r2SCAN run on PdCuTe2Se2 in P2/m, 1 + 1 superlattice finished: E_form = -0.14 eV atom⁻¹
MACE-MPA-0+D3(BJ) (machine-learned potential) run on ordered Zn0.5Cd0.5TiO3 in R3, (1,1) superlattice finished: E_form = -2.48 eV atom⁻¹
MACE-MPA-0 (machine-learned potential) run on AsCuGeS in R3m finished: E_form = -0.23 eV atom⁻¹
OFR2 run on Ir5W in Cmmm (remark: doubtful: it includes the strain energy of another functional's geometry) finished: E_form = -0.22 eV atom⁻¹
HSE06 run on IrRh2Al3 in P4/mmm finished: E_form = -1.30 eV atom⁻¹
PET-OMat-S (machine-learned potential) run on AlNi2YZr in Imm2 finished: E_form = -0.50 eV atom⁻¹
r2SCAN run on CrMn2Ti2W in P4mm, (1,1) superlattice finished: E_form = 0.03 eV atom⁻¹
PBEsol run on Hf3GeN in Cmcm finished: E_form = -1.26 eV atom⁻¹
r2SCAN+SOC run on HfInMgZr in Pmma, (1,1) superlattice (remark: doubtful: it includes the strain energy of another functional's geometry) finished: E_form = -0.18 eV atom⁻¹
PBEsol run on CHf2Se in R3m finished: E_form = -1.24 eV atom⁻¹
r2SCAN run on CsPPb in R3m finished: E_form = -0.39 eV atom⁻¹
PET-MAD-S 1.6 (machine-learned potential) run on In4SeS in R-3m, 2 + 2 superlattice finished: E_form = -0.38 eV atom⁻¹
PBEsol run on ordered TaAs0.5P0.5 in Pmm2, (2,2) superlattice finished: E_form = -0.79 eV atom⁻¹
PBEsol run on InNb6Tl in Pm-3, (1,1) superlattice finished: E_form = 0.07 eV atom⁻¹
r2SCAN run on ordered CuSi0.5Ge0.5AsTe in R3m, (2,2) superlattice finished: E_form = -0.04 eV atom⁻¹
LDA run on ZrVPt4Ga2 in P-6m2, 1 + 1 superlattice finished: E_form = -0.74 eV atom⁻¹